When Zn at the Σ13 (31-40)[0001] symmetric tilt grain boundary in hcp Ru (one solute atom per 0.83 nm²) is calculated with DFT (PBEsol) (remark: the same calculation in r2SCAN missed its lab check), the segregation energy from a substitutional site in bulk Ru (negative if bound) (most stable site) is -0.83 eV.